Computed values

compound; symmetry; theory; solar absorptance at zero transmittance [%]; light transmittance τv of a 10 nm layer [%]; hyperbolic bandwidth [eV]; average interband contribution to Im(ε) in the 800–2500 nm range
hexagonal barium titanium selenide; P6_3/mmc; r2SCAN+rVV10; 68; 54; 0.17; 6.1
monoclinic HfZrTiPd4P4; Pm; DFT-r2SCAN; 48; 23; 0.00; 26